Simulation summary

Crystal & Symmetry & System & Method & Result \\
\hline
RhMnSe4 & C2/m & - & r²SCAN+rVV10 & density of states within about 0.2 eV of the Fermi level 0.453 states/eV per atom; spin polarisation near the Fermi level 9.38 %; largest spin moment on one atom 3.273 μB \\
PbV2O6 & P-31m & at the lattice parameters of CaV2O6 & vdW-DF-cx & density of states within about 0.2 eV of the Fermi level 0.148 states/eV per atom \\
Cu2Ge & Fm-3m & - & rSCAN & density of states within about 0.2 eV of the Fermi level 0.366 states/eV per atom; mean Fermi velocity 10.81 10⁵ m/s \\
LuFeSi & P4/nmm & - & r²SCAN+rVV10 & density of states within about 0.2 eV of the Fermi level 0.677 states/eV per atom \\
Sr2Au3AlGa4 & P-4m2 & - & rSCAN & density of states within about 0.2 eV of the Fermi level 0.398 states/eV per atom \\
TiAu4 & I4/m & - & AM05 & density of states within about 0.2 eV of the Fermi level 0.708 states/eV per atom \\
PdAu2 & C2/m & ε_[010] = -3.6%, uniaxial & DFT (r2SCAN) & density of states within about 0.2 eV of the Fermi level 0.333 states/eV per atom; uniaxial stress, positive in tension -1.870 GPa \\
Ti4GaC2O & P-6m2 & - & AM05 & density of states within about 0.2 eV of the Fermi level 0.368 states/eV per atom \\